Cr + Te system (two neutral atoms in free space), lowest-energy state found, with respect to the isolated atoms; scalar-relativistic r2SCAN (remark: not checked against measurements); pair potential V(r) at r = 2.2 Å: -1.860 eV
C + I system (two neutral atoms in free space), lowest-energy state found, with respect to the isolated atoms; scalar-relativistic CCSD(T) (remark: not checked against measurements); pair potential V(r) at r = 0.2 Å: 6054.1 eV; pair potential V(r) at r = 0.25 Å: 3761.4 eV; pair potential V(r) at r = 0.3 Å: 2477.4 eV; pair potential V(r) at r = 0.35 Å: 1724.7 eV; pair potential V(r) at r = 0.4 Å: 1251.5 eV; pair potential V(r) at r = 0.45 Å: 928.9 eV
P + Xe system (two neutral atoms in free space), lowest-energy state found, with respect to the isolated atoms; scalar-relativistic LDA (remark: not checked against measurements); pair potential V(r) at r = 0.6 Å: 878.6 eV; pair potential V(r) at r = 0.7 Å: 533.0 eV; pair potential V(r) at r = 0.8 Å: 336.0 eV; pair potential V(r) at r = 0.9 Å: 223.2 eV; pair potential V(r) at r = 1 Å: 153.7 eV; pair potential V(r) at r = 1.1 Å: 107.1 eV
Rh + La system (two neutral atoms in free space), lowest-energy state found, with respect to the isolated atoms; scalar-relativistic CCSD(T) (remark: not checked against measurements; less sure, as one determinant describes the pair poorly); pair potential V(r) at r = 0.8 Å: 677.1 eV; pair potential V(r) at r = 1.5 Å: 16.54 eV; pair potential V(r) at r = 1.6 Å: 7.130 eV; pair potential V(r) at r = 1.8 Å: -2.219 eV; pair potential V(r) at r = 2 Å: -5.289 eV
Nb + Sb system (two neutral atoms in free space), lowest-energy state found, with respect to the isolated atoms; scalar-relativistic MP2 (remark: not checked against measurements; less sure, as one determinant describes the pair poorly); pair potential V(r) at r = 1.4 Å: 49.12 eV
Zr + Xe system (two neutral atoms in free space), lowest-energy state found, with respect to the isolated atoms; scalar-relativistic LDA (remark: not checked against measurements); pair potential V(r) at r = 0.35 Å: 8358.4 eV; pair potential V(r) at r = 0.4 Å: 5732.2 eV; pair potential V(r) at r = 0.45 Å: 4112.0 eV; pair potential V(r) at r = 0.5 Å: 3060.9 eV; pair potential V(r) at r = 0.6 Å: 1768.4 eV; pair potential V(r) at r = 0.7 Å: 1034.2 eV
Li + Rh system (two neutral atoms in free space), lowest-energy state found, with respect to the isolated atoms; scalar-relativistic ωB97M-V (remark: not checked against measurements); pair potential V(r) at r = 0.1 Å: 9136.3 eV; pair potential V(r) at r = 0.125 Å: 6291.7 eV; pair potential V(r) at r = 0.15 Å: 4553.5 eV; pair potential V(r) at r = 0.2 Å: 2671.9 eV; pair potential V(r) at r = 0.25 Å: 1733.6 eV; pair potential V(r) at r = 0.3 Å: 1173.2 eV
Ru + Lu system (two neutral atoms in free space), lowest-energy state found, with respect to the isolated atoms; scalar-relativistic CCSD(T) (remark: not checked against measurements); pair potential V(r) at r = 1.4 Å: 23.61 eV; pair potential V(r) at r = 2 Å: -3.288 eV
Be + S system (two neutral atoms in free space), lowest-energy state found, with respect to the isolated atoms; scalar-relativistic ωB97M-V (remark: not checked against measurements); pair potential V(r) at r = 0.07 Å: 8352.0 eV; pair potential V(r) at r = 0.1 Å: 4972.3 eV; pair potential V(r) at r = 0.125 Å: 3501.4 eV; pair potential V(r) at r = 0.15 Å: 2594.5 eV; pair potential V(r) at r = 0.2 Å: 1585.1 eV; pair potential V(r) at r = 0.25 Å: 1055.9 eV
Cs + Pt system (two neutral atoms in free space), lowest-energy state found, with respect to the isolated atoms; scalar-relativistic PBE0 (remark: not checked against measurements; lacks spin-orbit coupling, which matters here); pair potential V(r) at r = 1.2 Å: 136.9 eV; pair potential V(r) at r = 1.3 Å: 86.68 eV; pair potential V(r) at r = 1.4 Å: 54.68 eV; pair potential V(r) at r = 1.5 Å: 34.04 eV; pair potential V(r) at r = 1.6 Å: 20.61 eV; pair potential V(r) at r = 1.8 Å: 6.230 eV
Cu + Ga system (two neutral atoms in free space), lowest-energy state found, with respect to the isolated atoms; scalar-relativistic ωB97M-V (remark: not checked against measurements); pair potential V(r) at r = 0.6 Å: 771.9 eV; pair potential V(r) at r = 0.7 Å: 452.6 eV; pair potential V(r) at r = 0.8 Å: 268.9 eV; pair potential V(r) at r = 0.9 Å: 163.6 eV; pair potential V(r) at r = 1 Å: 98.63 eV; pair potential V(r) at r = 1.1 Å: 59.53 eV
Rh + W system (two neutral atoms in free space), lowest-energy state found, with respect to the isolated atoms; scalar-relativistic CCSD(T) (remark: not checked against measurements; lacks spin-orbit coupling, which matters here; less sure, as one determinant describes the pair poorly); pair potential V(r) at r = 2 Å: -2.617 eV